Calculated properties

Q: What does GGA-PBEsol give for titanium gallium phosphide (TiGaP) in P-62m, #189?
A: The formation energy is -0.52 eV per atom.

Task: estimate the SevenNet-0 (machine-learned potential) result for TiVCu3In3 in P4mm (remark: doubtful: it relaxed to a cell whose proportions differ from the given one's by over 8%).
Answer: formation energy 0.05 eV per atom

Q: What does MACE-MPA-0 (machine-learned potential) give for ZrNbCSi in R3m, #160?
A: The formation energy is -0.60 eV per atom.

Q: What does SevenNet-l3i5 (machine-learned potential) give for Fe<sub>2</sub>Pd<sub>3</sub>Ag<sub>3</sub> intermetallic in P4mm, #99?
A: The formation energy is 0.10 eV per atom.

Task: estimate the PET-OMat-S (machine-learned potential) result for PtMnSTe in R3m, #160 (remark: doubtful: it includes the strain energy of another functional's geometry).
Answer: formation energy -0.18 eV per atom

Q: What does MACE-MPA-0 (machine-learned potential) give for NaSbTe<sub>2</sub> in R-3m, #166?
A: The formation energy is -0.48 eV per atom.

Q: What does r²SCAN give for W<sub>6</sub>PtPd intermetallic in P4/mmm, #123 (remark: doubtful: it includes the strain energy of another functional's geometry)?
A: The formation energy is 0.14 eV per atom.

Task: estimate the GGA-PBEsol result for lead titanium tin oxide (Pb<sub>2</sub>TiSnO<sub>6</sub>) in Pmm2, #25 (remark: doubtful: it includes the strain energy of another functional's geometry).
Answer: formation energy -1.87 eV per atom